Q: What does DD-PBE0 give for interstitial O in amorphous In-Ga-Zn oxide (In:Ga:Zn = 4:2:3) (at a site where it rests at charge 0 as a peroxide ion, with O bonded to In at 2.14 Å, In at 2.25 Å, In at 2.34 Å, and O bonded to In at 2.15 Å, Fermi level at the conduction band minimum, against ½O2) (remark: a learned potential made the glass; not checked against measurements, and a related check on crystals missed; one site in one model; includes a lasting rearrangement of the glass)?
A: The E<sub>form</sub>, charge state -2 is -1.07 eV.